Computed values

At the HSE level, AlGa3Se4Te2 [Cm] shows a mean distance from the Al site to its 4 nearest neighbours of 2.507 Å.
According to r²SCAN, AgCuAl2S2Te2 [C2] has a mean distance from the Al site to its 4 nearest neighbours of 2.448 Å.
At the HSE level, CdAl2Te2Se2 [C2] shows a mean distance from the Al site to its 4 nearest neighbours of 2.516 Å.
At the r²SCAN level, Al5AsSb4 [Cm] shows a mean distance from the Al site to its 4 nearest neighbours of 2.633 Å.